Simulation summary

With Stillinger-Weber (force field), we obtain for ordered CdTe<sub>0.75</sub>S<sub>0.25</sub> (space group #215) a mean atomic volume of 31.5 Å3/atom.